Computed values

We ran r2SCAN+D4 on the P4S10(1-10) surface (P-1, #2) and found that its surface energy is 0.09 J/m².